At the r2SCAN level, a vacancy of O next to interstitial H in Si2N2O (Cmc21) (charge +1, Cs symmetry, atom: the defect's H, with 2 Si as neighbours) (remark: the H fills the vacancy) shows a ∠(Si–H–Si) of 160 deg.